Computed values

With WC, we obtain for La$_{3}$Zn (space group P4/mmm, No. 123) a density of states N(E) averaged over approximately E$_{F}$ ± 0.2 eV of 1.287 states/eV per atom and an average band velocity magnitude at E$_{F}$ of 3.294 10⁵ m/s. With HSE06, we obtain for WNi$_{6}$Zn (space group P4/mmm, No. 123) (+2% equibiaxial strain in (001)) a density of states N(E) averaged over approximately E$_{F}$ ± 0.2 eV of 0.208 states/eV per atom, an E$_{strain}$ of 8.010 meV per atom and a mean biaxial stress (tension positive) of 5.398 GPa. Calculations on Ag$_{2}$LaSi$_{2}$ (space group P4/mmm, No. 123) with r2SCAN yield a density of states N(E) averaged over approximately E$_{F}$ ± 0.2 eV of 0.399 states/eV per atom, a directionally averaged bare plasma frequency of 5.455 eV, a bare in-plane plasma frequency ω$_{p}$,ab of 4.812 eV, a c-axis Drude plasma frequency of 6.553 eV, a mean ρ$_{0}$ × λ over crystal directions of 12.91 10⁻¹⁶ Ω m² and an ab-plane ρ × λ of 15.87 10⁻¹⁶ Ω m². Calculations on ScNb2Mn3 (space group P4/mmm) (at 8 GPa) with r²SCAN-L (remark: doubtful: the cells may be in different spin or electronic states, so their differences needn't come from the stated change) yield a density of states N(E) averaged over approximately E$_{F}$ ± 0.2 eV of 0.826 states/eV per atom, a spin polarisation near the Fermi level of -63.13 % and a maximum local spin moment of 0.683 μ_B. With r²SCAN+SOC, we obtain for MgCuInSn (space group P3m1) a density of states N(E) averaged over approximately E$_{F}$ ± 0.2 eV of 0.244 states/eV per atom. With v2-sregTM, we obtain for Zr$_{3}$Co$_{2}$In$_{3}$ (space group P$\bar{6}$2m, No. 189) a density of states N(E) averaged over approximately E$_{F}$ ± 0.2 eV of 0.525 states/eV per atom. With WC, we obtain for CaNi$_{2}$PdZn$_{2}$ (space group P$\bar{3}$m1, No. 164) a density of states N(E) averaged over approximately E$_{F}$ ± 0.2 eV of 0.435 states/eV per atom. Calculations on CaCu$_{4}$Bi$_{2}$ (space group R$\bar{3}$m, No. 166) with SOGGA yield a density of states N(E) averaged over approximately E$_{F}$ ± 0.2 eV of 0.336 states/eV per atom. With PBEsol, we obtain for MgPd$_{3}$Ag$_{2}$ (space group P$\bar{3}$m1, No. 164) a density of states N(E) averaged over approximately E$_{F}$ ± 0.2 eV of 0.206 states/eV per atom. With v2-sregTM, we obtain for ScSbSe (space group P4/nmm) (+4.5% uniaxial strain along [001], other dimensions held) a density of states N(E) averaged over approximately E$_{F}$ ± 0.2 eV of 0.441 states/eV per atom. With LDA, we obtain for SrCu$_{2}$In$_{2}$ (space group I4/mmm, No. 139) (lattice parameters set to SrIr$_{2}$In$_{2}$ values) a density of states N(E) averaged over approximately E$_{F}$ ± 0.2 eV of 0.497 states/eV per atom. As measured, unstrained Mn3Si (DO3, Fm-3m) has an ordered moment of 0.19 μB (for Mn, A,C site). With LDA, we obtain for Mn3Si (space group Pm-3m) (on the lattice of Mn3Ge) a density of states N(E) averaged over approximately E$_{F}$ ± 0.2 eV of 1.485 states/eV per atom, an average band velocity magnitude at E$_{F}$ of 1.352 10⁵ m/s, a spin polarisation near the Fermi level of -28.45 % and a maximum local spin moment of 2.274 μ_B.